First-principles data

Task: estimate the rev-vdW-DF2 result for orthorhombic GeS (#62) (sheared by +1.8% between the [100] and [010] axes).
Answer: mean electron effective mass 0.26 electron masses

Q: What does MGGAC give for BiCrI6 (C2)?
A: The mean electron effective mass is 1.64 electron masses.

Task: estimate the r²SCAN result for In3ScO6 (R-3) (+5.4% shear strain between [11-20] and [0001]).
Answer: mean electron effective mass 0.27 electron masses

Q: What does GGA-PBEsol give for Y2ScGaO6 (R-3)?
A: The mean electron effective mass is 0.81 electron masses.

Q: What does HISS give for Ba₃MgTa₂O₉ (#164) (external pressure of 9 GPa)?
A: The mean electron effective mass is 0.63 electron masses.

Q: What does GGA-PBEsol give for Na₄C₄P₃N (#25)?
A: The mean electron effective mass is 1.03 electron masses.

Task: estimate the SG4 result for Ba3Nb2O8 (R-3m) (on the lattice of Sr3Nb2O8).
Answer: mean electron effective mass 0.71 electron masses

Q: What does r²SCAN give for NaLi₂Rh₃S₆ (#148) (remark: doubtful)?
A: The mean electron effective mass is 0.61 electron masses.

Q: What does LDA give for MgZnC (#215)?
A: The mean electron effective mass is 0.57 electron masses.

Q: What does HISS give for C₃₀H₃₆Br₂N₂O₄ (#2) (remark: doubtful)?
A: The mean electron effective mass is 4.72 electron masses.

Task: estimate the r²SCAN result for Ba₂ZnTeO₆ (#166).
Answer: mean electron effective mass 0.38 electron masses

Q: What does LAK give for wolframite InTaO₄ (uniaxially strained by -2% along [100])?
A: The mean electron effective mass is 1.13 electron masses.

Task: estimate the GGA-PBEsol result for PtTl₂F₆ (#164).
Answer: mean electron effective mass 1.95 electron masses

Q: What does MN15-L give for RbAgF6 (R-3) (remark: doubtful)?
A: The mean electron effective mass is 4.08 electron masses.

Task: estimate the r²SCAN+D3(BJ) result for Al₅Sb₃As₂ (#5) (remark: doubtful).
Answer: mean electron effective mass 0.34 electron masses

Task: estimate the r²SCAN result for MgSn2Se3 (C2/c) (remark: doubtful).
Answer: mean electron effective mass 0.20 electron masses